Simulation summary

1. amorphous InGaZnO_x (In/Ga/Zn molar ratio 1/3/6), H atom (neighbours Zn at 1.72 Å (which has 3 O), Zn at 1.76 Å (3 O); nearest O at 2.48 and 2.79 Å) at an O vacancy holding two H (charge +1; as two H on metals; the missing O was bonded to 4 Zn; nearest metals Zn at 1.8 Å, Zn at 2.1 Å, Zn at 2.5 Å, Zn at 2.8 Å and Ga at 3.4 Å): LAK on r²SCAN geometries (remark: a learned potential made the glass; the structure isn't a minimum in HSE06; this form is never the stable one in HSE06) local s spin magnetization inside the PAW sphere 0.077 electrons
2. an O vacancy holding one H in amorphous In-Ga-Zn oxide (In:Ga:Zn = 3:1:1), charge 0, with H bonded to In at 1.83 Å, In at 1.97 Å, and 2.79 Å from the nearest O: r²SCAN (remark: a learned potential made the glass) Bader charge of the hydrogen atom -0.43 e
3. the reaction SiCl2F2* → SiCl2F* + F* on Si-terminated NiSi2(111): rev-vdW-DF2 (remark: DFT didn't follow the whole path) r(Si···F) of the scissile bond in the transition structure 1.79 Å, modulus of the imaginary harmonic frequency of the transition structure on a rigid slab 55 cm^-1, net adsorbate charge at the transition state from Bader analysis -0.55 e, ΔZPE‡ (forward) -0.05 eV
4. diamond cubic Si in Fd-3m, Pd on Si's site, in its lowest form at each charge: HSE (2+/+) CTL above the VBM 0.06 eV, shift per unit pressure of the (+2/+1) defect level measured from the valence band edge, ET − EV -6 meV/GPa, pressure coefficient of the (+2/+1) transition level relative to the conduction band, as depth below the CBM -12 meV/GPa; vs experimental value: Si (Fd-3m): defect level above the valence band = 0.08 eV (for Pd, double donor, substitutional)
5. the gas-phase dissociative electron attachment e⁻ + SbH2(NCO) → SbH2⁻ + NCO: PBE0-D3(BJ)//ωB97X-D3(BJ) (remark: not checked against measurements) reaction threshold energy from thermochemistry at 0 K 1.85 eV
6. reduced-density amorphous InGaZnO4 (ρ = 5.53 g cm⁻³), O atom (bonded to 2 In and 1 Ga; 3.83 Å from the defect) at an O vacancy (charge +2; the missing O was bonded to 2 In, 1 Ga and 1 Zn; nearest metals Ga at 2.0 Å, Zn at 2.0 Å, In at 2.2 Å, In at 2.7 Å and In at 2.8 Å): HSE06 on r²SCAN geometries (remark: such values missed their lab check; a learned potential made the glass) ¹⁷O NMR quadrupolar coupling parameter C_Q 4.60 MHz
7. diffusion of subsurface C toward the W(110) surface, C areal density 1.8 nm⁻², from the energetically preferred site 2.15–4.3 Å below the surface to that in the top 2.15 Å: BEEF-vdW on rescaled rev-vdW-DF2 geometries overall ΔE‡ (no ZPE correction) 1.72 eV
8. CH3CH(CH2)CH3 ligand loss, Al(CH3CH(CH2)CH3)Cl2* → AlCl2* + CH3CH(CH2)CH3*, on the Al/Co-terminated (110) face of CoAl: harmonic transition-state theory on r²SCAN+rVV10//rev-vdW-DF2 (remark: the same calculation in rev-vdW-DF2 missed its lab check on barriers; no saddle, as the path falls straight to the products; the slab's lower magnetic state isn't used) log10(kf/s⁻¹) at 200 °C 12.2, log10(kf/s⁻¹) at 300 °C 12.2, log10(kf/s⁻¹) at 400 °C 12.3, log10 of the backward rate constant in site⁻¹ s⁻¹ at 300 °C and unit coverages 7.7, log10 of the reactive sticking probability at 300 °C 0.0